DFT results

* perovskite-phase SrTiO3 with Ba occupying 4 of the Sr sites and Zr occupying 4 of the Ti sites in 8 formula units, a single unstressed quasi-random cell: r2SCAN+rVV10 (remark: not checked against measurements) energy relative to 0.5 perovskite SrTiO3 + 0.5 perovskite BaZrO3 173.5 meV per formula unit